formula & method & DOS near EF (about ±0.2 eV) [states/eV per atom] & ⟨vF⟩ [10⁵ m/s] & Voigt–Reuss–Hill shear modulus [GPa] & Hill-averaged Young's modulus [GPa] & C11 [GPa] & C12 [GPa] \\
\hline
L12 NbRu3 & GGA-PBE & 1.164 & 4.618 & 131.3 & 339.4 & 389.7 & 213.2 \\